Calculated properties

Crystal, Symmetry, System, Functional, Remark, Work function [eV]
In2La3Zn(101) surface, P4/mmm, 10.8 Å thick, WC, -, 2.58
CuIn2Pd3(110) surface, P4/mmm, 4.6 Å thick, GGA-PBEsol, doubtful, 4.61